Calculated properties

cobalt tin fluoride (CoSnF7) (C2221) by r2SCAN+U+rVV10 => crystallographic density Dx 4.72 g/cc, energy relative to the most stable decomposition products 20 meV per atom
Mg4MnV3(PO4)4(OH)F3 (P1) by r2SCAN+U => crystallographic density Dx 3.13 g/cc, energy relative to the most stable decomposition products 64 meV per atom